First-principles data

LaIrAl3 (space group I4mm), (100) surface, 8.6 Å film by HSE06 → work function 3.83 eV
ThIrAl (space group P-62m), (10-10) surface, 18.5 Å film by MS0 → work function 2.92 eV
Ta5Mo2, (0001)-oriented film, ≈13-Å-thick layer, film plane {111} in the underlying cubic frame, outermost Ta exchanged for W by HSE06 → work function 4.07 eV
AgIn, (100) film, about 13 Å thick (on the ordered crystal's own axes), with Bi for the outermost In by LDA → work function 4.45 eV
La8AgCu2(110) surface (space group C2/m, no. 12), film thickness 14.8 Å by HSE06 → work function 2.68 eV
MnFe7 (space group I4/mmm), (100) surface, 7.9 Å film by r2SCAN (remark: doubtful) → work function 4.66 eV
Ir3Zn(100) surface (space group Imm2, no. 44), film thickness 8.2 Å by r2SCAN → work function 4.81 eV
Sn2Te2Se (space group R-3m, no. 166), nanosheet, thickness 1 layer by HSE06 → work function 4.87 eV
HfSbTe(100) surface (space group Immm, no. 71), film thickness 7.7 Å by r2SCAN → work function 4.32 eV
Ta3GeSi5, (001)-oriented film, ~13 Å slab cut parallel to the {0001} planes of the hexagonal parent structure by WC → work function 4.17 eV
U2Pt2In(100) surface (space group P4_2/mnm, no. 136), film thickness 11.1 Å by PBEsol (remark: doubtful: the cells may differ in a second way, such as a distortion that only some of them made, so their differences needn't come from the stated change) → work function 3.33 eV
MgPdAuZn(110) surface (space group F-43m, no. 216), film thickness 6.6 Å by r2SCAN+SOC → work function 4.37 eV